LDA run on L10 AuCu (P4/mmm), -1% biaxial strain in the (001) plane finished: N(E) within ~0.2 eV of E_F = 0.242 states/eV per atom, mean in-plane stress (negative in compression) = -1.949 GPa
LDA run on TiVP2S6, sheet, +1.6% biaxial strain in its plane finished: N(E) within ~0.2 eV of E_F = 0.316 states/eV per atom, spin polarization P close to the Fermi level = -92.74 %, largest local spin magnetic moment μ_spin = 1.445 Bohr magnetons, strain energy = 3.861 meV atom⁻¹, mean in-plane stress (σ_xx + σ_yy)/2 (negative in compression) = 1.448 N/m
WC run on monoclinic Mn-Fe compound MnFe₇ (P2/m) finished: N(E) within ~0.2 eV of E_F = 0.977 states/eV per atom, spin polarization P close to the Fermi level = 45.01 %, largest local spin magnetic moment μ_spin = 2.294 Bohr magnetons
LDA run on tetragonal niobium molybdenum carbide Nb₃Mo₃C₄ (P4mm), at 2.5 GPa finished: N(E) within ~0.2 eV of E_F = 0.486 states/eV per atom
PBEsol run on tetragonal barium chromium antimonide BaCrSb₂ (I4/mmm) finished: N(E) within ~0.2 eV of E_F = 0.730 states/eV per atom, largest local spin magnetic moment μ_spin = 3.004 Bohr magnetons
PBEsol run on cubic Li-In-Pb compound Li₂InPb (Fm3̄m) finished: N(E) within ~0.2 eV of E_F = 0.335 states/eV per atom, G_VRH = 17.06 GPa, isotropic Young's modulus in the Voigt–Reuss–Hill (VRH) scheme = 44.30 GPa, C11 = 47.60 GPa, C12 = 31.19 GPa, C44 = 27.71 GPa
revPBE run on tetragonal calcium ruthenium phosphide CaRu₂P₂ (I4/mmm), on the lattice of CaFe2P2 finished: N(E) within ~0.2 eV of E_F = 0.425 states/eV per atom
rev-vdW-DF2 run on ZrSi4C3Ge2 (R3m) finished: N(E) within ~0.2 eV of E_F = 0.326 states/eV per atom